First-principles data

α-cristobalite SiO2(101) with 4.9 single silanols per nm², band of the bend of OH bonded to Si (mixed with the motion of the slab's own bonds; Si-O stretch of OH bonded to Si; 2 modes per cell) at the reacting site before the step O-H* + RuCp2 → O-Ru(C5H5)* + CpH, 1.6 nm² cell / GGA-PBEsol (remark: not checked against measurements; rough, from few k-points) / IR band intensity per simulation cell (sum over both field directions parallel to the surface): 110 km/mol
dimerized Si(100) slab (2×1 reconstruction, one terminal H per dimer atom), band of the Si-H stretch of SiH bonded to three Si (one mode per cell) at the reacting site before the step Si-H* + AlMe3 → Si-AlMe2* + CH4, 1.2 nm² cell / GGA-PBEsol (remark: not checked against measurements) / infrared band strength per cell for out-of-plane polarisation: 13 km/mol